formula  symmetry  functional  volume [Å³/atom]
Ba2BiTaO6  R-3  SevenNet-l3i5 (machine-learned potential)  16.2